{"compound": "Σ3 (111)[1-10] symmetric tilt CSL boundary in CsCl-type RhAl with Rh substituted by Cu", "system": "0.61 nm² per solute atom", "method": "r²SCAN", "remark": "not checked against measurements; the solute relaxes over 1 Å off that site", "solute binding energy at the most stable site relative to a substitutional site in bulk RhAl, negative if bound [eV]": -0.55}
{"compound": "RhAl(110)/O-terminated α-quartz SiO₂(0001) coincidence interface with Si substituted on Rh sites", "system": "substituting on the most open Rh site, one solute atom per 1.25 nm², matched at 10:6 surface cells, rotated by 0°, SiO₂ strained by 0.9% and -1.1%", "method": "r²SCAN", "remark": "not checked against measurements; an idealized interface, with no sites tried inside the SiO2; the partner has distorted", "solute segregation energy, referenced to a substitutional site in bulk RhAl (negative values favour segregation) [eV]": -6.48}